DFT results

Crystal; Symmetry; Theory; ε∞; Lowest zone-centre optical mode frequency [cm^-1]; top of the phonon spectrum at Γ with the LO–TO correction applied [cm^-1]
Zr3SiO8; I-42m; PBE0; 4.33; 128; 939